Calculated properties

BaSrHf2Pt4Bi4 in R3m
functional: DFT (PBEsol)
remark: doubtful: the cell and its end members may not have kept one structure
mixing enthalpy with respect to R3m SrHfPt2Bi2 and R3m BaHfPt2Bi2: -0.162 meV/atom